Simulation summary

| compound | system | functional | remark | result |
|---|---|---|---|---|
| rutile TiO2 supercell (8 formula units) containing 1 interstitial H plus 1 B substituting for Ti | lowest arrangement found, stress-free, space group P1, the ideal rutile cell's axes a ≤ b | r2SCAN+rVV10 | not checked against measurements; undoped rutile TiO2 comes out much too soft; includes local shifts around the defects | mean polar displacement of Ti along a 0.000 Å; mean polar displacement of Ti along b 0.030 Å; mean polar displacement of Ti along c 0.071 Å |
| rutile TiO2 with 2 Al for Ti and 1 O vacancy in 8 formula units | lowest arrangement found, (110) film strained 50% of the way to the lattice of RuO2, space group Cm, the ideal rutile cell's axes a ≤ b | LDA | not checked against measurements; undoped rutile TiO2 comes out much too soft; includes local shifts around the defects | mean polar displacement of Ti along a 0.034 Å; mean polar displacement of Ti along b 0.034 Å; mean polar displacement of Ti along c 0.057 Å; ionic polarization from formal charges 12.9 μC/cm² |